First-principles data

ionization of the monoanion [CoF4(H2O)2]⁻ to the dianion [CoF4(OH)(H2O)]²⁻ and H⁺ in aqueous media by ωB97M-V/SMD//B3LYP-D4 with 12 explicit outer waters (remark: this method missed its lab check; the method's mean absolute error on like measurements is 1.6 log units) → dissociation constant (pKa, 25 °C) 7.1, standard-state reaction Gibbs free energy (25 °C) 40.8 kJ mol⁻¹
the aqueous equilibrium [Zr(H3SiO4)(OH)3(H2O)2] ⇌ [Zr(H3SiO4)(OH)4(H2O)]⁻ + H⁺, ligand, in any protonation state: silicate by ωB97M-V/SMD//B3LYP-D4 with 12 explicit outer waters (remark: this method missed its lab check; the method's mean absolute error on like measurements is 1.6 log units) → dissociation constant (pKa, 25 °C) 10.6, standard-state reaction Gibbs free energy (25 °C) 60.5 kJ mol⁻¹
aqueous equilibrium C6H21N4³⁺ ⇌ C6H20N4²⁺ + H⁺, ligand, in any protonation state: triethylenetetramine by DLPNO-CCSD(T)/CBS//B3LYP-D4 plus ωB97M-V/SMD solvation with no outer waters and a literature proton hydration energy (remark: the same calculation in ωB97M-V/SMD missed its lab check; the method's mean absolute error on like measurements is 3.2 log units) → dissociation constant (pKa, 25 °C) 5.1
the aqueous equilibrium [Sb(H2PO4)(OH)2(H2O)2] ⇌ [Sb(HPO4)(OH)2(H2O)]⁻ + H2O + H⁺, ligand, in any protonation state: phosphate by r2SCAN-D4/SMD//B3LYP-D4 with 12 explicit outer waters (remark: the same calculation in ωB97M-V/SMD missed its lab check; the method's mean absolute error on like measurements is 2.6 log units) → dissociation constant (pKa, 25 °C) -1.0